According to DFT-HSE06, a zinc–beryllium defect pair (Zn$_\text{Al}$–Be$_\text{Al}$) in wurtzite aluminum nitride [P6$_{3}$mc] (charge +1, spin 3/2, about Cs symmetry, nucleus: Al with 4 N at 1.87 to 1.90 Å, 1.89 Å from the atom with the most spin, mean of 2 alike) (remark: a lower, rearranged state exists; a state with opposed spins is lower; the ground state is unsure; the isotropic part lacks core polarization) has an a$_{iso}$(²⁷Al) of -9.11 MHz and a ²⁷Al anisotropic hyperfine constant b (A∥ = a + 2b) of 0.37 MHz.

According to PBEsol on HSE06 geometries, a lanthanum–hafnium defect pair (La$_\text{Al}$–Hf$_\text{Al}$) in α-alumina (charge +2, spin 1/2, about C1 symmetry, nucleus: Al with 6 O at 1.78 to 2.03 Å, 1.97 Å from the atom with the most spin) (remark: the isotropic part lacks core polarization) has an a$_{iso}$(²⁷Al) of -11.2 MHz and a ²⁷Al anisotropic hyperfine constant b (A∥ = a + 2b) of 0.64 MHz.